Simulation summary

AlS/α-In2Se3 heterostructure (GaSe-type monolayer on polar monolayer), 2×2 on √3×√3 cells, rotated by 30°, the polar layer strained to fit, the polar layer's dipole away from GaSe-type AlS, which lies on its sixfold side
functional: rev-vdW-DF2
remark: not checked against measurements
valence band edge of GaSe-type AlS relative to the vacuum below the polar layer: -5.257 eV
conduction band offset (GaSe-type AlS's edge minus the polar layer's): 1.338 eV
conduction band edge of GaSe-type AlS relative to the vacuum below the polar layer: -3.333 eV